Computed values

the reaction Ru(C6H6)(chd)* → Ru(cyclo[CH2CHCHCHCHCH])(C6H6)* + H* on Ru(0001) precovered with 7.5 O per nm² (1.59 nm² cell, chd: 1,3-cyclohexadiene) was studied in rev-vdW-DF2, where its TS C···H distance (bond cleavage) equals 1.73 Å, its imaginary frequency of the transition state (magnitude, rigid slab) equals 694 cm-1, its net QTAIM charge on the adsorbate in the transition state equals 0.25 e and its ZPVE correction to the forward barrier height equals -0.16 eV. Within B2GP-PLYP-D3(BJ)//ωB97X-D3(BJ), the gas-phase dissociative electron attachment e⁻ + AlMe2(nBu) → AlMe2⁻ + nBu (remark: not checked against measurements) is found to have a thermodynamic energy threshold E<sub>thr</sub> at 0 K of 2.47 eV. Within RPA@PBEsol//r²SCAN+rVV10, the reaction HF(g) → HF(surface, split or whole) on restructured amorphous SiO<sub>2</sub> surface bearing OH groups following uptake of 1.4 HF per nm² (lateral cell area of 1.45 nm²) (remark: not checked against measurements; a rebuilt layer, which a real surface needn't reach; one patch of a glass that a learned potential made) is found to have a mean differential reaction energy over the range from zero to this coverage of -0.92 eV. Within HISS, a substitutional selenium impurity at the oxygen site in indium gallium zinc oxide (InGaZnO<sub>4</sub>) (P2/m) (ordered cations, at the O site with nearest neighbours 2 Ga + 2 Zn (d<sub>avg</sub> = 2.03 Å), spin moment 0 μB in the +2 charge state and 1 μB in the +1 charge state) (remark: one charge is never the lowest (negative U); one vibration describes it poorly; from an extrapolated curve; such values missed their lab check) is found to have a mean number of phonons emitted (Huang–Rhys factor) on relaxing in charge state +1 from the charge +2 geometry of 130. a free-standing (001) film of 8 cation layers cut from antipolar orthorhombic (Pbca) HfO2 (indexed on a 10.0 × 5.2 × 5.0 Å cell, bare) was studied in r²SCAN+rVV10 (remark: not checked against measurements), where its mean QTAIM charge of the cations in cation plane 1 from the surface (top and bottom averaged) equals 2.59 e, its mean QTAIM charge of the cations in cation plane 2 from the surface (top and bottom averaged) equals 2.64 e, its mean QTAIM charge of the cations in cation plane 3 from the surface (top and bottom averaged) equals 2.66 e and its mean QTAIM charge of the cations in cation plane 4 from the surface (top and bottom averaged) equals 2.66 e. Within r²SCAN on r²SCAN+rVV10 geometries, the reaction Si-Si + HF → Si-F + H-Si of one molecule with one Si-Si bond in amorphous hydrogenated silicon with 10 at.% hydrogen content (simulated as H<sub>12</sub>Si<sub>108</sub>) (averaged over 2 representative bonds) (remark: barely checked against measurements; a learned potential made the glass; some cells of the glass have a lower form; probably about 0.2 eV too low, to judge by coupled cluster on molecules; many such bonds gave no path) is found to have a ΔE‡ (relative to the separated gas molecule and glass) of 1.60 eV. An Al atom (bonded to 3 N, and to O of the surface) of intact adsorbed Al(NMe2)3 on Al<sub>2</sub>O<sub>3</sub> (amorphous, 7.2 surface OH per nm²) (adsorption density 0.90 nm⁻²) was studied in HSE06 ΔSCF on r²SCAN+rVV10 geometries (remark: its lab check passed, but had no case like this; one small patch, and a learned potential made the glass; the surface is metastable, as it has a lower form; at best metastable, as a reacted form is lower; a bond of the surface opens), where its ΔBE(Al 2p3/2) vs. the substrate peak equals -0.30 eV. Within r²SCAN+rVV10 on rev-vdW-DF2 geometries, an ordered monolayer of the phosphonic acid C12H27O3P (R-PO(OH)2 → RPO3H* + ½ H2, R = dodecyl) on clean tungsten (110) surface (3.54 × 10¹⁴ molecules/cm², 1 per cell) (remark: this kind of calculation missed its lab check; such changes were mostly too negative) is found to have a Φ<sub>coated</sub> − Φ<sub>uncoated</sub> of -2.28 eV. Within r²SCAN, InGaZnO<sub>4</sub> in the R3m structure with 25% Zr occupancy of the Zn positions (dopant density 3.1×10²¹ cm⁻³) (ordered uncharged dopants in a crystal with separate gallium and zinc layers, r2SCAN-optimized lattice of the undoped material, spin-orbit effects ignored) (remark: the same calculation in HSE06 missed its lab check) is found to have an electron optical effective mass of 0.836 m₀ and an unscreened Drude plasma energy of 3.18 eV. gaseous Ga(O2CH)3 (name: tris(formato)gallium) was studied in binary-encounter-Bethe (BEB) theory on Hartree-Fock orbitals with an ωB97M-V threshold (remark: not checked against measurements), where its total electron impact ionisation cross-section at 12 eV equals 0.0455 Å², its total electron impact ionisation cross-section at 15 eV equals 0.700 Å², its total electron impact ionisation cross-section at 20 eV equals 2.82 Å², its total electron impact ionisation cross-section at 30 eV equals 7.46 Å², its total electron impact ionisation cross-section at 50 eV equals 12.4 Å² and its total electron impact ionisation cross-section at 70 eV equals 14.4 Å². polar orthorhombic (Pca21) HfO2 with Y on 6.25% of the cation sites and F on 3.12% of the anion sites (stress-free, one quasi-random Hf30Y2O62F2 cell, single domain, axis 1 the long one and 3 along the polarization as counted from fluorite) was studied in LDA (remark: not checked against measurements), where its elastic stiffness C<sub>44</sub> equals 93 GPa, its elastic stiffness C<sub>55</sub> equals 96 GPa and its elastic stiffness C<sub>66</sub> equals 135 GPa. Ce-doped t-Hf<sub>0.5</sub>Zr<sub>0.5</sub>O<sub>2</sub> (P42/nmc, 6.25% Ce on cation sites) (zero stress, one Hf<sub>15</sub>Zr<sub>15</sub>Ce<sub>2</sub>O<sub>64</sub> special quasirandom structure (SQS)) was studied in LDA (remark: not checked against measurements), where its average high-frequency dielectric constant ε<sub>∞</sub> equals 5.59. ion-pair dissociation of gaseous Zr(NH<sub>2</sub>) into Zr⁺ and NH<sub>2</sub>⁻ by electron impact was studied in r²SCAN-D4//ωB97X-D3(BJ) (remark: not checked against measurements; a ground state's spin is unsure; an atom's spin-orbit lowering may be too small), where its thermodynamic energy threshold E<sub>thr</sub> at 0 K equals 9.77 eV. Within r²SCAN+rVV10//rev-vdW-DF2, adsorbed CN on the Ru/Si-terminated (110) surface of CsCl-type RuSi (simulation cell of 0.97 nm² in the surface plane) (remark: not checked against measurements; the surface itself rearranges) is found to have an E<sub>f</sub>/adsorbate (mean) at 8.2 per nm², gas references CH<sub>4</sub>, NH<sub>3</sub> and H<sub>2</sub> of 3.13 eV. Within r²SCAN+rVV10, the band of the O-H stretch of weakly hydrogen-bonded OH bonded to two Zr (one mode per cell) at the reacting site after the step O-H* + MoO2Cl2 → O-MoO2Cl* + HCl on hydroxylated m-ZrO<sub>2</sub>(-111) with 4.5 bridging OH/nm² (lateral cell size 1.3 nm²) (remark: not checked against measurements; the product may have lower forms) is found to have an IR intensity per cell with the field normal to the surface of 18 km/mol. S⁻ formation from gaseous H<sub>2</sub>CS by electron-induced ion-pair dissociation, leaving CH<sub>2</sub>⁺ was studied in ωB97M-V//ωB97X-D3(BJ) (remark: not checked against measurements), where its thermodynamic energy threshold E<sub>thr</sub> at 0 K equals 13.81 eV. gaseous CoCl2(tmeda)⁻ (triplet, anion of: dichloro(tetramethylethylenediamine)cobalt) was studied in ωB97X-D3(BJ), where its Co–Cl distance (center to ligand) equals 2.347 Å, its Co–N distance (center to ligand) equals 2.238 Å, its Cl–Co–Cl angle equals 149 degrees, its smallest Cl–Co–N bond angle equals 101 degrees, its largest Cl–Co–N bond angle equals 102 degrees and its N–Co–N angle equals 84 degrees. Se on Si's site next to interstitial Cl in diamond cubic Si (Fd-3m) (charge +1, Cs symmetry, local vibrational mode: the only one, mainly a stretch of Si-Cl) was studied in PBEsol at r²SCAN's lattice, where its vibrational wavenumber in the harmonic approximation using a cell with 64 sites and a single k point equals 531 cm-1. ring-C6 adsorbed on Si-terminated tetragonal WSi2(112) (ring-C6: a ring of bare carbon atoms) was studied in optB88-vdW//rev-vdW-DF2 (remark: the same calculation in rev-vdW-DF2 missed its lab check; the surface itself rearranges; a pose that displaces a surface atom is lower), where its E<sub>f</sub> (vs. CH<sub>4</sub>(g), H<sub>2</sub>(g)) equals 11.66 eV. An In atom (bonded to 5 O and 1 H; to 5 O without the defect; 2.30 Å from the defect) at an O vacancy holding two H (charge +2; as one H on metal and a hydroxyl; the missing O was bonded to 3 In and 1 Ga; nearest metals Ga at 1.8 Å, In at 2.3 Å, In at 2.3 Å, In at 2.3 Å and In at 3.5 Å) in non-crystalline In–Ga–Zn oxide with [In]:[Ga]:[Zn] = 5:1:3 was studied in r²SCAN (remark: not checked against measurements; a learned potential made the glass; without the cell's charged background, about 0.2 eV higher per unit of positive charge; with the core hole its sign may differ), where its initial-state In 1s core-level binding energy shift relative to the In average in the defect-free film equals 0.57 eV and its ΔE<sub>B</sub>(In 1s, initial state) with respect to the same site in the defect-free cell equals 0.41 eV. wurtzite AlN with 16.7% Y on the cation sublattice (ε = -3% (biaxial), (0001) film, Al<sub>40</sub>Y<sub>8</sub>N<sub>48</sub> SQS supercell, collective wurtzite-to-wurtzite inversion via the layered-hexagonal geometry) was studied in LDA, where its half of the polarisation reversal 2P_s along the c-axis equals 138.1 μC/cm2. Within ωB97M-V with measured sublimation enthalpies, the reaction Rh(acac)(cod)(g) + 3/4 CH3OH(g) → Rh(s) + CH2CO(g) + 5 C2H4(g) + 7/4 CO(g) (acac: acetylacetonate, cod: 1,5-cyclooctadiene) (remark: this method missed its lab check) is found to have a ΔH_298K for the reaction of 4.33 eV. the gas-phase dissociative electron attachment e⁻ + SnMe(NMe2)3 → Sn(NMe2)3 + CH3⁻ was studied in ωB97M-V//ωB97X-D3(BJ) (remark: not checked against measurements), where its thermodynamic energy threshold E<sub>thr</sub> at 0 K equals 2.67 eV. The etch step (*Ge)(*Si)(*SiCl)GeCl + Cl2(g) → (*Si)(*SiCl)GeCl2 + *GeCl (Cl2 breaking the Ge-Ge back bond) on chlorine-passivated Si<sub>0.5</sub>Ge<sub>0.5</sub>(100)-2×1 surface with a single Cl bonded to every dimer atom (at the Ge that starts bonded to Cl at 2.16, Si at 2.40, Si at 2.47 and Ge at 2.44 Å, whose 2.44 Å bond breaks, 1.22 nm² cell) was studied in HSE06-D3(BJ)//r²SCAN+rVV10 (remark: r2SCAN+rVV10 missed its lab check on barriers; a lower path may exist; one random arrangement of the alloy), where its energy barrier from the adsorbed reactants to the transition state equals 1.60 eV, its E<sub>TS</sub> (relative to separated reactants) equals 1.40 eV, its backward barrier equals 2.60 eV and its overall reaction barrier, taken as the greatest climb from any state to one after it equals 1.60 eV.